First-principles data

DD-r2SCAN run on monoclinic HfZrO4 [#7], Mg dopant on a Hf site (MgHf), spin magnetic moments of 1 and 0 μB in charge states -1 and -2, respectively (remark: one charge is never the lowest (negative U)) finished: ΔQ (-1/-2) = 2.87 amu^½ Å, max. atomic displacement, -1/-2 = 0.17 Å
DFT-HSE06 run on CuAu-ordered GaAlAs2 [#115], Li dopant on a Ga site (LiGa), ordered structure, atoms exchanged with the bulk elements (remark: not checked against measurements) finished: E_form (EF at midgap) = 0.94 eV, ground-state defect charge for EF − EV = Eg/2 = -2 e, energy of formation for net charge 0 with the electron chemical potential at the VBM = 2.05 eV, energy of formation for net charge -1 with the electron chemical potential at the VBM = 2.30 eV, energy of formation for net charge -2 with the electron chemical potential at the VBM = 2.79 eV
ωB97X-D3(BJ) run on gaseous AlMe3(OH2)⁻, doublet, anion of: aquatrimethylaluminium (remark: more diffuse functions might bind the anion more) finished: central atom–ligand distance d(Al–C) = 1.986 Å, distance between Al and O = 1.953 Å, smallest C–Al–C bond angle = 114 °, largest ∠C–Al–C = 115 °, C-Al-O bond angle (min.) = 102 °, maximum C-Al-O angle = 106 °
DFT-r2SCAN run on In-Ga-O in the amorphous phase (In:Ga at. ratio 1:5), Ga atom (bonded to 5 O; to 4 O without the defect; 3.32 Å from the defect) at an O vacancy holding one H (charge +1; as H on metal; the missing O was bonded to 3 Ga; nearest metals Ga at 2.0 Å, Ga at 2.2 Å, Ga at 2.7 Å, Ga at 3.0 Å and Ga at 3.3 Å) (remark: not checked against measurements; a learned potential made the glass; includes a lasting rearrangement of the glass; without the cell's charged background, about 0.2 eV higher per unit of positive charge; with the core hole its sign may differ) finished: initial-state chemical shift of the Ga 1s binding energy from its mean in the defect-free film = 0.10 eV, initial-state gallium 1s core-electron binding energy minus that of the same atom without the defect = 0.17 eV
PBE0-D3(BJ)//ωB97X-D3(BJ) run on gas-phase dissociation TiCl3(OtBu) → TiCl2(OtBu) + Cl (remark: not checked against measurements) finished: bond dissociation energy at 0 K = 3.99 eV
r2SCAN+rVV10 run on SiH2Cl2 on 1 ML Cl-capped Si(111) (one Cl atop each top Si), coverage 0.87 × 10¹⁴ cm⁻², molecular state finished: closest-contact distance between adsorbate Cl and surface Cl atoms not bonded to each other = 3.69 Å, largest adsorption-induced change in Si-Cl bond length = 0.002 Å, largest adsorption-induced change in Si-H bond length = 0.000 Å
ωB97M-V//ωB97X-D3(BJ) run on the gas-phase dissociative ionization e⁻ + SO2Br2 → SOBr2 + O⁺ + 2 e⁻ (remark: not checked against measurements) finished: thermochemical threshold at 0 K = 17.72 eV
DFT-r2SCAN run on Al-terminated θ-CuAl2(001) surface with one N adatom per supercell, simulation cell covering 144 Å² of surface finished: avg. Al-N bond length, deposit–substrate = 1.84 Å
DFT-PBEsol run on polar orthorhombic (Pca21) Hf0.5Zr0.5O2 with Mg on 3.12% of the cation sites and compensating vacancies on 1.56% of the O sites, 0% biaxially strained (001) film, disorder represented by a single Zr16Hf15MgO63 SQS, concerted polarization flip, polar and spacer layers exchanging roles (remark: not checked against measurements) finished: polarization reversal barrier = 47.6 meV per formula unit, energy difference between the reversed and initial states at fixed dopant positions = 18.0 meV per formula unit, spontaneous polarization Ps (half the switched charge along c) = 50.7 μC/cm2
B3LYP-D4/C-PCM run on the second transition state in the aqueous cleavage of the P-O bond of PO(OH)2-OSi(OH)3 (a cluster model of phosphosilicate glass) by water (helped by H3PO4), 3 further explicit waters, etchant at 1 mol/L, associative path; at this point: P-O breaks and 2 H transfers finished: phosphorus–oxygen separation along the bond to the leaving group = 2.106 Å, magnitude of the imaginary frequency ν‡ = 172 cm^-1
LDA on r2SCAN+rVV10 geometries run on a shorted capacitor of tetragonal (P4mm) BaTiO3 (001) between RuO2-ended SrRuO3(001) electrodes, 17 cation planes thick, ending in BaO, cubic perovskite SrRuO3 strained to fit the film, abrupt single-domain model, with Ca in place of all the outermost cations at its top interface, polarized away from the top interface (remark: not checked against measurements; sensitive to spin; a band edge is near the Fermi level in r2SCAN+rVV10, so carriers may spill into the film; sensitive to spin in the reference capacitor) finished: ΔΦBn (top interface, vs. stoichiometric interface) = 0.02 eV
DD-PBE0 run on Cl on O's site in amorphous In-Ga-Zn oxide (In:Ga:Zn = 2:3:1), at an O site originally bonded to Ga at 1.84 Å, Ga at 1.87 Å, In at 2.07 Å (remark: a learned potential made the glass; not checked against measurements; one site in one model; the ion has left its site, so it's more like an interstitial near a neutral vacancy; includes a lasting rearrangement of the glass) finished: (+1/-1) transition level below the conduction band = -0.06 eV